Crystal  Symmetry  Functional  Remark  Result
Lu2(CN2)3  R32  DFT (r2SCAN)  signs depend on the cell's orientation  electro-optical coefficient r11 -3.85 pm/V; electro-optical coefficient r41 0.11 pm/V
Ag2SiS3  Cc  DFT (r2SCAN)  signs depend on the cell's orientation  electro-optical coefficient r11 4.54 pm/V; electro-optical coefficient r21 -2.82 pm/V; electro-optical coefficient r62 -2.31 pm/V; electro-optical coefficient r51 2.05 pm/V; electro-optical coefficient r42 2.02 pm/V; electro-optical coefficient r23 1.64 pm/V
Mg2(PO4)Cl  Pna21  DFT (r2SCAN)  signs depend on the cell's orientation  electro-optical coefficient r23 -0.66 pm/V; electro-optical coefficient r33 0.51 pm/V; electro-optical coefficient r42 -0.47 pm/V; electro-optical coefficient r13 -0.05 pm/V; electro-optical coefficient r51 0.00 pm/V
GeO  Pmn21  r2SCAN and r2SCAN+rVV10  signs depend on the cell's orientation  electro-optical coefficient r33 -4.32 pm/V; electro-optical coefficient r23 -3.06 pm/V; electro-optical coefficient r42 -2.49 pm/V; electro-optical coefficient r13 -0.92 pm/V; electro-optical coefficient r51 0.68 pm/V
ordered MgTe0.5S0.5  P3m1  r2SCAN and r2SCAN+rVV10  signs depend on the cell's orientation  electro-optical coefficient r33 -2.22 pm/V; electro-optical coefficient r13 -0.30 pm/V; electro-optical coefficient r22 0.21 pm/V; electro-optical coefficient r51 0.04 pm/V
tetragonal LiBO2  -  DFT (r2SCAN)  signs depend on the cell's orientation  electro-optical coefficient r63 1.03 pm/V; electro-optical coefficient r41 0.09 pm/V
Mg(IO3)2  P21  DFT (r2SCAN)  signs depend on the cell's orientation  electro-optical coefficient r22 8.44 pm/V; electro-optical coefficient r43 5.89 pm/V; electro-optical coefficient r32 5.64 pm/V; electro-optical coefficient r61 5.16 pm/V; electro-optical coefficient r12 4.84 pm/V; electro-optical coefficient r63 1.16 pm/V
BaSrZn2O2Te2  P3m1  DFT (r2SCAN)  signs depend on the cell's orientation  electro-optical coefficient r33 -3.13 pm/V; electro-optical coefficient r51 -0.79 pm/V; electro-optical coefficient r22 0.49 pm/V; electro-optical coefficient r13 -0.44 pm/V
MgCdO2  I-42d  DFT (r2SCAN)  signs depend on the cell's orientation  electro-optical coefficient r41 2.40 pm/V; electro-optical coefficient r63 2.34 pm/V
Cu6TaNbS8  P-4m2  DFT (r2SCAN)  signs depend on the cell's orientation  electro-optical coefficient r51 0.70 pm/V; electro-optical coefficient r13 0.69 pm/V
Al2SnTe  I-42d  r2SCAN and r2SCAN+rVV10  signs depend on the cell's orientation  electro-optical coefficient r63 3.30 pm/V; electro-optical coefficient r41 2.99 pm/V
BeGeAsP  Cc  DFT (r2SCAN)  signs depend on the cell's orientation  electro-optical coefficient r53 0.12 pm/V; electro-optical coefficient r21 0.12 pm/V; electro-optical coefficient r31 0.04 pm/V; electro-optical coefficient r33 -0.03 pm/V
YAgTeSe  P21  r2SCAN and r2SCAN+rVV10  signs depend on the cell's orientation  electro-optical coefficient r22 2.17 pm/V; electro-optical coefficient r43 1.65 pm/V; electro-optical coefficient r61 -1.38 pm/V; electro-optical coefficient r32 1.32 pm/V; electro-optical coefficient r12 -0.94 pm/V; electro-optical coefficient r63 -0.43 pm/V
MgCd4Se5  R3m  r2SCAN and r2SCAN+rVV10  signs depend on the cell's orientation  electro-optical coefficient r33 3.30 pm/V; electro-optical coefficient r22 -2.91 pm/V; electro-optical coefficient r13 -1.95 pm/V; electro-optical coefficient r51 -1.91 pm/V
AgBS2  P21  DFT (r2SCAN)  signs depend on the cell's orientation  electro-optical coefficient r52 0.66 pm/V; electro-optical coefficient r41 -0.13 pm/V
ZnGa2TeSe3  P1  r2SCAN and r2SCAN+rVV10  signs depend on the cell's orientation  electro-optical coefficient r42 0.74 pm/V; electro-optical coefficient r31 0.58 pm/V; electro-optical coefficient r51 -0.51 pm/V; electro-optical coefficient r32 -0.45 pm/V; electro-optical coefficient r43 -0.41 pm/V; electro-optical coefficient r33 0.31 pm/V
In3AsP2  Cc  r2SCAN and r2SCAN+rVV10  signs depend on the cell's orientation  electro-optical coefficient r33 3.13 pm/V; electro-optical coefficient r21 2.21 pm/V; electro-optical coefficient r62 2.21 pm/V; electro-optical coefficient r11 -2.20 pm/V; electro-optical coefficient r42 -1.58 pm/V; electro-optical coefficient r23 -1.58 pm/V
ordered Mg0.5Zn0.5S  Cm  DFT (r2SCAN)  signs depend on the cell's orientation  electro-optical coefficient r21 -0.48 pm/V; electro-optical coefficient r13 0.48 pm/V; electro-optical coefficient r62 -0.46 pm/V; electro-optical coefficient r51 0.29 pm/V; electro-optical coefficient r11 0.29 pm/V; electro-optical coefficient r33 -0.18 pm/V
LiGe2N3  Cmc21  DFT (r2SCAN)  signs depend on the cell's orientation  electro-optical coefficient r13 -0.73 pm/V; electro-optical coefficient r23 -0.53 pm/V; electro-optical coefficient r51 -0.51 pm/V; electro-optical coefficient r33 -0.23 pm/V; electro-optical coefficient r42 -0.11 pm/V
AlAs3O9  Cc  DFT (r2SCAN)  signs depend on the cell's orientation  electro-optical coefficient r11 1.08 pm/V; electro-optical coefficient r42 0.92 pm/V; electro-optical coefficient r23 0.89 pm/V; electro-optical coefficient r13 -0.54 pm/V; electro-optical coefficient r33 -0.38 pm/V; electro-optical coefficient r31 -0.32 pm/V
Ba2Si3O8  P21  DFT (r2SCAN)  signs depend on the cell's orientation  electro-optical coefficient r32 0.00 pm/V; electro-optical coefficient r52 0.00 pm/V
LaBiO3  R3c  DFT (r2SCAN)  signs depend on the cell's orientation  electro-optical coefficient r33 -9.51 pm/V; electro-optical coefficient r13 -6.97 pm/V; electro-optical coefficient r51 -6.96 pm/V; electro-optical coefficient r22 -3.87 pm/V
C6H6CaCl2N2O  Pc  r2SCAN and r2SCAN+rVV10  signs depend on the cell's orientation  electro-optical coefficient r33 -1.35 pm/V; electro-optical coefficient r62 -0.61 pm/V; electro-optical coefficient r31 0.30 pm/V; electro-optical coefficient r53 0.29 pm/V; electro-optical coefficient r42 0.13 pm/V; electro-optical coefficient r51 -0.11 pm/V
langasite-type Ba3Zn3(TeO6)(PO4)2  -  DFT (r2SCAN)  signs depend on the cell's orientation  electro-optical coefficient r11 1.08 pm/V; electro-optical coefficient r41 -0.45 pm/V
Ba2SrBi2  Cmc21  r2SCAN and r2SCAN+rVV10  signs depend on the cell's orientation  electro-optical coefficient r23 7.31 pm/V; electro-optical coefficient r42 3.78 pm/V; electro-optical coefficient r13 2.85 pm/V; electro-optical coefficient r51 -0.55 pm/V; electro-optical coefficient r33 -0.31 pm/V
CaSc2TiO6  R3  DFT (r2SCAN)  signs depend on the cell's orientation  electro-optical coefficient r11 -3.43 pm/V; electro-optical coefficient r33 -2.57 pm/V; electro-optical coefficient r51 -2.45 pm/V; electro-optical coefficient r13 -1.77 pm/V; electro-optical coefficient r22 0.48 pm/V; electro-optical coefficient r41 -0.32 pm/V
BiTiNbO6  P1  DFT (r2SCAN)  signs depend on the cell's orientation  electro-optical coefficient r12 2.23 pm/V; electro-optical coefficient r51 -2.01 pm/V; electro-optical coefficient r52 1.99 pm/V; electro-optical coefficient r62 -1.68 pm/V; electro-optical coefficient r43 1.38 pm/V; electro-optical coefficient r53 1.10 pm/V
CuZn2AlSe4  I-42m  DFT (r2SCAN)  signs depend on the cell's orientation  electro-optical coefficient r41 1.76 pm/V; electro-optical coefficient r63 1.47 pm/V
NbSeO5  P1  r2SCAN and r2SCAN+rVV10  signs depend on the cell's orientation  electro-optical coefficient r21 3.79 pm/V; electro-optical coefficient r63 3.25 pm/V; electro-optical coefficient r61 3.16 pm/V; electro-optical coefficient r42 3.01 pm/V; electro-optical coefficient r41 2.67 pm/V; electro-optical coefficient r62 2.51 pm/V
AgHg2BS4  Pmn21  DFT (r2SCAN)  signs depend on the cell's orientation  electro-optical coefficient r23 -10.1 pm/V; electro-optical coefficient r51 -9.81 pm/V; electro-optical coefficient r33 7.16 pm/V; electro-optical coefficient r42 -2.95 pm/V; electro-optical coefficient r13 -1.43 pm/V
ZnBeTe2  Pmn21  r2SCAN and r2SCAN+rVV10  signs depend on the cell's orientation  electro-optical coefficient r23 -1.67 pm/V; electro-optical coefficient r42 -1.64 pm/V; electro-optical coefficient r51 1.54 pm/V; electro-optical coefficient r13 1.51 pm/V; electro-optical coefficient r33 0.02 pm/V
MgGeN2  I-42d  DFT (r2SCAN)  signs depend on the cell's orientation  electro-optical coefficient r63 0.25 pm/V; electro-optical coefficient r41 -0.06 pm/V